First-principles data

r2SCAN meta-GGA gives Ti6FeZn (I4/mmm, no. 139) a net magnetic moment of 0.07 μB/atom.

r2SCAN meta-GGA gives Sr2Ca6Pd (Fm-3m, no. 225) a net magnetic moment of 0.14 μB/atom.

r²SCAN+rVV10 gives K2UPuS4 (P2/m) a net magnetic moment of 1.00 μB/atom.

r²SCAN+U gives BaMn(SO4)2 (C2/m, no. 12) a net magnetic moment of 0.00 μB/atom.

r2SCAN meta-GGA predicts that Li2CrUS4 (P2/m, no. 10) has a net magnetic moment of 0.75 μB/atom.

r²SCAN+U predicts that NaLiCe2Br8 (P2/m, no. 10) has a net magnetic moment of 0.00 μB/atom.

r²SCAN+U+rVV10 predicts that CsBaCo2Br8 (P-1, no. 2) has a net magnetic moment of 0.00 μB/atom.

r²SCAN+U predicts that In3CrF6 (P4/mnc) has a net magnetic moment of 0.00 μB/atom.

r²SCAN+U gives MgV4O10 (Pm) a net magnetic moment of 0.00 μB/atom.

r²SCAN+U gives MgV2O4 (P1, no. 1) a net magnetic moment of 0.14 μB/atom.

r2SCAN meta-GGA predicts that Hf2TiAlN (P4/mmm) has a net magnetic moment of 0.00 μB/atom.

r²SCAN+U predicts that CrPaZrO6 (P-31c, no. 163) has a net magnetic moment of 0.33 μB/atom.